Calculated properties

RhNbO₄ (P2/c, no. 13) by r2SCAN meta-GGA -> electron effective mass 0.76 m0
Na₅AuBr₄ (C2/m, no. 12) by DFT (PBEsol) (remark: doubtful) -> electron effective mass 0.67 m0
In₄AlGa₃S₆Se₂, isolated sheet by DFT (PBEsol) -> electron effective mass 0.24 m0
CuCdAlS₃ (Cm, no. 8) by r2SCAN meta-GGA -> electron effective mass 0.21 m0
CsSnFBr₂ (P2₁/m, no. 11) by optB88-vdW -> electron effective mass 0.56 m0
AgAlSiSe₄ (I-4, no. 82) by r2SCAN meta-GGA -> electron effective mass 0.23 m0
K₂In₂AsP (P-1, no. 2) by r2SCAN meta-GGA (remark: doubtful) -> electron effective mass 0.22 m0
LaSnSbO6 (P312) by DFT (PBEsol) -> electron effective mass 0.45 m0
Na₂AgAsS₄ (Pmn2₁, no. 31) by r2SCAN meta-GGA -> electron effective mass 0.37 m0
germanium diiodide (R-3m, no. 166) by DFT-LDA -> electron effective mass 0.28 m0
Ba3CaTeSe3 (Amm2) by HLE17 (remark: doubtful) -> electron effective mass 0.51 m0
ZnCPN (Fdd2, no. 43) by DFT (PBEsol) -> electron effective mass 0.81 m0
HgZn₂SSe₂ (I-4m2, no. 119) by TASK -> electron effective mass 0.14 m0
InGaSTe (R3m), sheet, 3 layers by rVV10 (remark: doubtful: the gap is so narrow that the bands may be inverted) -> electron effective mass 0.15 m0
TaGaOCl4 (C2) by TM -> electron effective mass 1.11 m0
HfZr2S3Se3 (Cm) by rev-vdW-DF2 (remark: doubtful) -> electron effective mass 0.54 m0
Mg₂CdHgSe₄ (P3m1, no. 156) by DFT-LDA -> electron effective mass 0.05 m0
Zn2SiGeP4 (I-4) by GLLB-SC -> electron effective mass 0.49 m0
Cs₅H₄Br (C2/m, no. 12) by r2SCAN+D3(BJ) (remark: doubtful) -> electron effective mass 1.23 m0
Ba₂Sr₂P₂O (I4/mmm, no. 139) by LMBJ -> electron effective mass 0.36 m0
Co3IrSb4P4 (P1) by AK13 -> electron effective mass 0.44 m0
Po₂Bi₂S (R-3m, no. 166) by HSE06+D3 (remark: doubtful: the gap is so narrow that the bands may be inverted) -> electron effective mass 0.04 m0
Mg₆SSe₅ (C2/m, no. 12) by N12 (remark: doubtful) -> electron effective mass 0.30 m0
Cs₂Pt₃Te₄ (Fmmm, no. 69) by SOGGA -> electron effective mass 0.62 m0